Q: What does r²SCAN give for an O atom (neighbours In at 2.06 Å (which has 5 O), In at 2.10 Å (5 O), In at 2.17 Å (5 O); 2.54 Å from the defect) at an O vacancy (charge 0; the missing O was bonded to 3 In and 1 Ga; nearest metals Ga at 1.5 Å, In at 2.2 Å, In at 2.2 Å, In at 2.8 Å and In at 3.6 Å) in non-crystalline In–Ga–Zn oxide with [In]:[Ga]:[Zn] = 10:1:1 (remark: not checked against measurements; a learned potential made the glass; the structure isn't a minimum in HSE06; includes a lasting rearrangement of the glass; with the core hole its sign may differ)?
A: The initial-state O 1s core-level binding energy shift relative to the O average in the defect-free film is 0.13 eV and the defect-induced initial-state shift in the O 1s binding energy of the same atom is 0.30 eV.

Q: What does LAK ΔSCF on r2SCAN geometries give for the O atom (of those within 4 Å) whose 1s level changes most at interstitial H (charge -1) in amorphous In-Ga-Zn oxide (In:Ga:Zn = 2:1:1) (remark: not checked against measurements; a learned potential made the glass; without the cell's charged background, about 0.2 eV higher per unit of positive charge; some sites aren't minima in HSE06; some sites include a lasting rearrangement of the glass; most sites probably have a lower form)?
A: The O 1s core-level shift (CLS) averaged over the 4 sites with 1 In, 1 Ga and 1 Zn as bonded neighbours, referenced to the mean O binding energy in the defect-free film is -0.34 eV.

Q: What does HSE give for La substituting for Hf paired with interstitial Cu in m-HfO2 (charge -1, spin 1/2, about C1 symmetry, nucleus: O with 4 Hf at 2.10 to 2.26 Å, 2.88 Å from the atom with the most spin) (remark: this charge is never the stable one)?
A: The ¹⁷O isotropic hyperfine coupling constant is -16.0 MHz, the axial component of the ¹⁷O hyperfine tensor, (A∥ − A_iso)/2 is -7.65 MHz, the quadrupolar coupling constant χ of oxygen-17 is -0.65 MHz, the EFG asymmetry (V_xx − V_yy)/V_zz is 0.14, the atomic spin population (Voronoi partitioning) is 0.068 electrons and the integrated s spin density inside the atomic PAW sphere is 0.002 electrons.

Task: estimate the r²SCAN result for an excess In atom in non-crystalline Ru46W28N26 (atom relaxed after insertion at the largest voids, unweighted mean over sites) (remark: this method missed its lab check; a learned potential made the glass; other atoms move most in some hops; an estimate, as the glass settled further at some sites; single hops understate the barrier to diffusion).
Answer: solution energy at the transition state of the lowest-barrier hop (bulk In reference) 2.97 eV

Q: What does LAK ΔSCF on r2SCAN geometries give for a Ti atom (bonded to 5 N at 2.00 to 2.13 Å and 1 F at 2.17 Å; bonded to the added F; 4.1 Å into the electrode from the electrode's other outer plane) at interstitial F (2.3 Å into the electrode from the electrode's outer plane) in a stack of amorphous HfO2 between TiN(001) electrodes with 5.2 more O per nm² (remark: atoms' shifts narrowly missed their lab check; one small model of the interface; the stack has a lower, rebuilt form; includes a wider rearrangement of the stack; atoms move off their sites; a lower structure may be missing)?
A: The Ti 2p3/2 XPS peak position in binding energy (E_F = 0, calibrated to one measured peak) is 454.83 eV and the Ti 2p BE shift vs. the mean BE inside the defect-free electrode is -0.10 eV.

Q: What does ωB97X-D3(BJ) give for the transition state of the gas-phase protolysis Pt(MeCp)(CH3)3 + HBr → Pt(MeCp)(CH3)2Br + CH4 (step 1 of the 2-step path with 2S+1 = 1)?
A: The d(H–C) for the bond formed by the reaction is 1.35 Å and the H-C Mayer bond order (bond formed by the reaction) is 0.44.

Q: What does PBEsol on HSE06 geometries give for an O vacancy (charge 0; 0.3 Å into the amorphous Hf0.5Zr0.5O2 from the interface; nearest its centre are Si at 1.4 Å, Zr at 2.0 Å and O at 2.5 Å) in a stack of a-Hf0.5Zr0.5O2-coated a-SiO2 (remark: atoms' shifts narrowly missed their lab check; one small model of the interface)?
A: The initial-state O 1s BE with the defect minus that without it, for one atom 2.8 Å from the defect center is 0.05 eV, the initial-state O 1s BE with the defect minus that without it, for one atom 2.9 Å from the defect center is -0.01 eV, the initial-state O 1s BE with the defect minus that without it, for one atom 3.1 Å from the defect center is -0.03 eV, the initial-state O 1s BE with the defect minus that without it, for one atom 3.2 Å from the defect center is -0.01 eV, the initial-state Si 2p BE with the defect minus that without it, for one atom 3.2 Å from the defect center is -0.18 eV and the initial-state Hf 4f BE with the defect minus that without it, for one atom 3.3 Å from the defect center is -0.09 eV.

Q: What does PBE0-D4//rev-vdW-DF2 give for solid C7H20BNOSi (SMILES [BH3-][N+]1([Si](C)(C)C)CCOCC1) (molecular crystal, space group P21/c, 4 formula units per primitive cell) (remark: the same calculation in rev-vdW-DF2 missed its lab check on differences between like compounds; melting and decomposition are ignored)?
A: The log10 of the vapor pressure in Pa at 25 °C is 0.3, the log10 of the vapor pressure in Pa at 75 °C is 2.6, the log10 of the vapor pressure in Pa at 125 °C is 4.2, the log10 of the vapor pressure in Pa at 175 °C is 5.5 and the temperature giving 1 Torr saturation vapor pressure over the solid is 337 K.

Task: estimate the transition-state theory on PBEsol with r2SCAN+rVV10's prefactor result for a single Co adatom on the Al(111) surface whose outermost layer is one-quarter Ge (remark: not checked against measurements; the adatom is metastable, as it's lower once it enters or rearranges the surface; functionals disagree on its spin; the added element's arrangement is assumed).
Answer: hopping rate per path in the easiest direction at 25 °C 2e+07 s⁻¹, hopping rate per path in the easiest direction at 100 °C 2.5e+08 s⁻¹, hopping rate per path in the easiest direction at 250 °C 4.5e+09 s⁻¹ and hopping rate per path in the easiest direction at 400 °C 2.3e+10 s⁻¹

Q: What does LAK on r2SCAN geometries give for a Zn atom (bonded to 4 O; 3.95 Å from the defect) at an O vacancy (charge +2; the missing O was bonded to 1 In and 3 Zn; nearest metals Zn at 2.2 Å, Zn at 2.2 Å, In at 2.6 Å, Zn at 2.6 Å and Zn at 3.5 Å) in amorphous indium zinc oxide with an atomic In:Zn ratio of 1:3 (remark: such values missed their lab check; a learned potential made the glass; the sign means little, as η is near 1)?
A: The ⁶⁷Zn C_Q is 29.0 MHz.

Q: What does r2SCAN+rVV10 give for SiH2Cl2 adsorbate on a clean IrO2(110) substrate (molecular adsorption, coverage 0.83 nm⁻²) (remark: the thin slab distorts; at best metastable, as a reacted form is lower in r2SCAN+rVV10)?
A: The energy cost of deforming the surface to its adsorbed geometry is 0.15 eV, the adsorbate distortion energy is 0.12 eV, the interaction energy between the deformed adsorbate and the deformed surface is -2.32 eV, the nonlocal dispersion component of E_ads is -0.50 eV, the adsorption-induced change in zero-point energy is 0.04 eV and the highest adsorbate harmonic frequency is 2374 1/cm.

Task: estimate the RPBE//r2SCAN+rVV10 result for the reaction Y* + 3 F* → YF3(g) at the added Y atom (originally bonded to 6 F) on YF3(010) surface with one added formula unit of YF3 (lateral cell area of 1.66 nm²) (remark: not checked against measurements).
Answer: desorption energy of the volatile etch product 1.92 eV